Calculations on B incorporated on the La sublattice in hexagonal lanthanum sesquioxide (P-3m1) with DD-RSH-CAM (remark: this charge state isn't settled) yield a distance from the B atom to its nearest neighbour, O (charge 0) of 1.38 Å, a displacement of the B atom from the lattice site (charge 0) of 1.38 Å, a distance from the B atom to its nearest neighbour, O (charge -1) of 1.37 Å, a displacement of the B atom from the lattice site (charge -1) of 1.34 Å, a distance from the B atom to its nearest neighbour, O (charge -4) of 1.32 Å and a displacement of the B atom from the lattice site (charge -4) of 1.70 Å.